Simulation summary

surface reaction WOCl<sub>2</sub>_ads → WCl<sub>2</sub>_ads + O_ads on single-crystal W(110)
functional: optB88-vdW//rev-vdW-DF2
remark: this method puts whole depositions too far uphill
reaction energy with each species adsorbed separately: -0.89 eV

the gas-phase reaction Hf(CH3)2Cp2 + Si(OH)(OSiH3)3 → Hf(OSi(OSiH3)3)(CH3)Cp2 + CH4, second reactant: a molecular model of a lone silanol; surface modeled: silica
functional: ωB97X-D3(BJ)
new Hf–O bond length in the first product: 1.99 angstrom
Mayer bond index for the Hf-O bond formed in the first product: 0.85
Hirshfeld charge of Hf in the first product: 0.59 e
H–C internuclear separation for the new bond in the second-listed product: 1.10 angstrom
H-C Mayer BO (bond formed, product 2): 1.00

bare m-HfO<sub>2</sub>(-111) surface, surface O atom (bonded to 2 Hf, and to Ga of the adsorbate; level with the adsorbate-free surface's top heavy atom) beside intact adsorbed GaEt3, adsorbed at an areal density of 0.76/nm²
functional: r2SCAN on r2SCAN+rVV10 geometries
net Bader charge of the oxygen atom in the ground state: -1.28 e
final-state Bader charge of O, including the core-hole charge: -0.78 e

amorphous 1:1:4 indium-gallium-zinc oxide, Ga atom (bonded to 4 O; 2.66 Å from the defect) at interstitial H (charge -1; as a hydroxyl; nearest metals Zn at 2.4 Å, Zn at 2.6 Å, Zn at 2.6 Å, Ga at 2.7 Å and In at 2.7 Å)
functional: r2SCAN
remark: such values missed their lab check; a learned potential made the glass; the structure isn't a minimum in HSE06; it may ionize in a larger cell; metals trap two of the electrons, and in HSE06 such forms are almost never as stable as charge +1; the sign means little, as η is near 1
nuclear quadrupole coupling constant C_Q of ⁷¹Ga: -10.8 MHz
EFG asymmetry parameter η: 0.92

the gas-phase reaction ZrCl3(NEt2) → ZrCl3(NHEt) + C2H4
functional: ωB97M(2)//PBE0-D3(BJ)
remark: not checked against measurements
ΔH_298K for the reaction: 88.7 kJ/mol

4H-carborundum, tantalum interstitial defect (Ta<sub>i</sub>), 4H polytype, charge +1, atom: Ta with 6 C at 2.12 to 2.47 Å and 6 Si at 2.26 to 2.65 Å, part of the defect
functional: r2SCAN ΔSCF
remark: such values missed their lab check, which had only other elements; the frozen core may make Ta's shifts 10 to 20% too large
Ta 4f BE shift referenced to the tantalum-on-silicon defect with charge +1: -2.63 eV
Ta 4f initial-state CLS vs. Ta_Si (q = +1): -2.50 eV
Ta 4f XPS shift due to final-state effects (referenced to tantalum substituting for silicon in the +1 charge state): -0.13 eV

β-trisilicon tetranitride, silicon-site tantalum (Ta<sub>Si</sub>), defect charge of +1
functional: r2SCAN
remark: such values missed their lab check; the frozen core may make Si's shifts 10 to 20% too large
average initial-state Si 2p core-level shift (CLS, binding-energy scale) from pristine bulk for 2 atoms in the shell 3.0 Å from the defect center, lower in value of the shell's 2 environments: 0.50 eV
Si 2p BE shift vs. defect-free bulk in the initial-state approximation (single atom 3.0 Å from the defect centre, higher-valued of 2 environments at this distance): 0.63 eV
initial-state Si 2p core-level binding-energy shift relative to the perfect crystal, averaged over 2 atoms 3.1 Å from the defect center: 0.59 eV
initial-state Si 2p BE shift vs. pristine bulk (one atom at 3.2 Å from the defect center, lower-valued of 2 distinct environments there): 0.46 eV
initial-state ΔE<sub>B</sub>(Si 2p) w.r.t. perfect crystal (avg. of 2 atoms at r = 3.2 Å from defect center, higher-valued of 2 site types at this r): 0.60 eV

Al2 La1 (Fd-3m), missing aluminum atom (v<sub>Al</sub>)
functional: r2SCAN
remark: not checked against measurements
migration volume: 4.4 Å^3
attempt frequency from Vineyard theory: 6.3 THz
modulus of the transition state's imaginary vibrational frequency: 3.7 THz

amorphous WO<sub>3</sub> with 4.1 × 10¹⁴ OH/cm² (model of W native oxide), reaction O-H* + HfCp(OMe)3 → O-Hf(C5H5)(OMe)2* + MeOH (HfCp(OMe)3 = (cyclopentadienyl)trimethoxohafnium), surface cell area 1.46 nm², p = 10 Pa
functional: transition-state theory on r2SCAN+rVV10
remark: this method missed its lab check on sticking probabilities; a structure isn't fully relaxed; an upper limit; no saddle was found; one patch of a glass that a learned potential made; the adsorbed molecule has a nearly broken bond
log10 of the site-normalised net rate (s⁻¹) at 150 °C, parallel reactions not considered: 4.1
log10 of the site-normalised net rate (s⁻¹) at 250 °C, parallel reactions not considered: 4.1
log10 of the site-normalised net rate (s⁻¹) at 350 °C, parallel reactions not considered: 4.1
log10 of the site-normalised net rate (s⁻¹) at 450 °C, parallel reactions not considered: 4.0

silicon dangling bond with two Si neighbors and one O neighbor, near the interface between Si(001) and SiO<sub>2</sub>, 1.2 Å into the Si from interface 1, total charge 0, reaction: Si• + NH3 → Si-NH2 + H
functional: LC-ωPBE
remark: one path at one site in one model; the released atom ends up bonded, not free; an end point may not be fully relaxed; the path dips below its end; not checked against measurements
energy of the final state with respect to the neutral dangling bond plus free NH<sub>3</sub>: -0.07 eV

single In atom on freestanding 1H-WSe<sub>2</sub> monolayer with two adjacent Se vacancies in the top Se layer
functional: r2SCAN+rVV10
remark: not checked against measurements
ΔE‡ for downward passage through the sheet, relative to the landing site on the upper face: 4.61 eV
penetration barrier from below, relative to the landing site: 3.85 eV

gas-phase reaction In(allyl)Me2 → InMe2 + allyl
functional: a collision-limit estimate on r2SCAN-D4//PBE0-D3(BJ)
remark: not checked against measurements
common logarithm of an upper bound on the high-pressure-limit rate constant in s⁻¹ at 200 °C: -1.1
common logarithm of an upper bound on the high-pressure-limit rate constant in s⁻¹ at 300 °C: 2.4
common logarithm of an upper bound on the high-pressure-limit rate constant in s⁻¹ at 400 °C: 4.8

single gallium atom substituted into the copper lattice 2.5 Å beneath the (110) face
functional: r2SCAN+rVV10 on rescaled rev-vdW-DF2 geometries
remark: the same calculation in rev-vdW-DF2 missed its lab check on pure metals
substitution energy of Ga for Cu (Ga referenced to gas-phase GaH<sub>3</sub> minus 3/2 H<sub>2</sub>, Cu to solid Cu): -1.96 eV
energy change on moving the impurity to this site from an equivalent site 3.7 Å below the surface: -0.01 eV

amorphous 1:2:1 indium-gallium-zinc oxide, Ga atom (neighbours O at 1.83, 1.84, 1.89 and 1.92 Å; nearest metal Ga at 2.73 Å; 2.02 Å from the defect) at an O vacancy (charge +1; the missing O was bonded to 1 In and 2 Ga; nearest metals In at 1.7 Å, Ga at 2.0 Å, Ga at 2.0 Å, Ga at 3.6 Å and Ga at 3.8 Å)
functional: LAK on r2SCAN geometries
remark: not checked against measurements; a learned potential made the glass; the isotropic part lacks core polarization; this form is never the stable one in HSE06
⁶⁹Ga isotropic HFC constant: 28.4 MHz
principal value of A(⁶⁹Ga) with the smallest magnitude: 20.0 MHz
⁶⁹Ga hyperfine principal value (intermediate in magnitude): 22.1 MHz
largest-magnitude principal value of the ⁶⁹Ga hyperfine tensor: 43.2 MHz

indium gallium zinc oxide (P2/m), missing oxygen atom (v<sub>O</sub>), cations ordered, O site, first shell of 3 In + 1 Zn with mean distance 2.12 Å, m<sub>tot</sub> = 1 μB at q = +1 and 0 μB at q = 0, metastable (not lowest-energy) state at q = 0
functional: DD-r2SCAN
remark: one charge is never the lowest (negative U); such values missed their lab check
relaxation energy in charge state +1, from the equilibrium geometry of charge state 0: 1.27 eV
relaxation energy in charge state 0, from the equilibrium geometry of charge state +1: 0.91 eV

amorphous Al2O3 with 7.2 OH per nm², inhibitor layer of ethanol (bound by EtOH + OH* → C2H5O* + H2O), 1.11 nm² cell, 0.9 molecules per nm²
functional: r2SCAN+rVV10
remark: one patch of a glass that a learned potential made; the slab has a lower form
mean surface-adsorbate O-Al bond length: 1.86 angstrom
mean Bader charge of the largest adsorbed fragment of a molecule: -0.87 e
Δμ<sub>z</sub> of the cell relative to the uninhibited surface, with z along the outward normal and positive meaning positive end outward: 0.06 e Å

amorphous Ta<sub>2</sub>O<sub>5</sub> surface with an OH density of 4.7 nm⁻², reaction O-H* + Ru(EtCp)2 → O-Ru(EtCp)* + EtCpH (Ru(EtCp)2 = bis(ethylcyclopentadienyl)ruthenium) at a full inhibitor layer of trimethoxy(propyl)silane (bound by Si(nPr)(OMe)3 + H* → SiC5H13O2* + CH4O; 1.6 per nm²), surface cell area 1.27 nm²
functional: optB88-vdW//r2SCAN+rVV10
remark: not checked against measurements; one patch of a glass that a learned potential made; the separated products may be too high; the slab has a lower form
E(separated products) − E(separated reactants): 1.33 eV

Ti(OiPr)4 adsorbed on fluorinated β-Ga2O3(010), with 2.9 terminal F and 8.7 bridging F per nm², molecularly adsorbed at 0.49 per nm²
functional: ωB97M-V//r2SCAN+rVV10
remark: not checked against measurements; the surface is metastable, as it has a lower form
energy of adsorption, negative when adsorption is favorable: -3.44 eV

t-Hf<sub>0.5</sub>Zr<sub>0.5</sub>O<sub>2</sub> (100) slab in vacuum (P42/nmc, 8 cation layers), orientation given in the axes of a 3.6 × 3.6 × 5.2 Å cell, Hf planes alternating with Zr planes, 3 H<sub>2</sub>O per surface, in-plane cell area 37 Å²
functional: r2SCAN+rVV10
remark: not checked against measurements; it may have no barrier to the lower form; only metastable
avg. cation Bader charge, cation layer no. 1 from surface, avg. of both faces: 2.65 e
avg. cation Bader charge, cation layer no. 2 from surface, avg. of both faces: 2.68 e
avg. cation Bader charge, cation layer no. 3 from surface, avg. of both faces: 2.67 e
avg. cation Bader charge, cation layer no. 4 from surface, avg. of both faces: 2.68 e

ferroelectric orthorhombic (Pca2_1) HfO<sub>2</sub>(001) sandwiched between short-circuited Ni-terminated NiSi<sub>2</sub>(001) electrodes, 8 cation layers, fluorite (C1) NiSi<sub>2</sub> pseudomorphic to the film, single ferroelectric domain, abrupt junctions, P relative to centrosymmetric cubic fluorite
functional: HSE06 band edges on the r2SCAN+rVV10 line-up
remark: this method missed its lab check; the electrode is strained by up to 6.7%
n-type Schottky barrier with polarisation pointing away from the interface: 3.30 eV
n-type SBH (polarization into the interface): 3.41 eV
φ<sub>Bp</sub> at the interface where P points from the electrode into the film: 2.85 eV
φ<sub>Bp</sub> at the interface where P points from the film into the electrode: 2.74 eV

tetragonal (P42/nmc) ZrO2 with Al on 3.12% of the cation sites and F on 1.56% of the anion sites, stress-free, one quasi-random Zr31AlO63F cell
functional: LDA
remark: the same calculation in r2SCAN+rVV10 missed its lab check
mean strain-clamped static permittivity, electronic plus ionic: 37.5
minimum principal static dielectric constant (clamped, constant strain): 21.5
intermediate principal value of the clamped static dielectric tensor: 44.9
largest principal low-frequency dielectric constant, clamped (fixed strain): 46.0

gas-phase reaction BMe2(OSiMe3) → BMe2 + OSiMe3
functional: CCSD(T)//PBE0-D3(BJ)
remark: not checked against measurements
bond dissociation energy at 298 K (as an enthalpy): 629.6 kJ/mol

the gas-phase reaction PCl2(NiPr2) → PCl2 + NiPr2
functional: PBE0-D3(BJ)
remark: not checked against measurements
bond dissociation energy at 298 K (as an enthalpy): 287.3 kJ/mol
ΔS<sub>rxn</sub> at 298 K and 1 bar: 202 J/(mol K)

the reaction Al(N(CH3)2)2* + TiCpCl3* → Al(N(CH3)2)2Cl* + TiCpCl2* on Al-terminated Al3Ti(110)
functional: optB88-vdW//rev-vdW-DF2
remark: the same calculation in rev-vdW-DF2 missed its lab check
E<sub>TS</sub> − E<sub>IS</sub>, with the reactants adsorbed separately as the initial state: 0.03 eV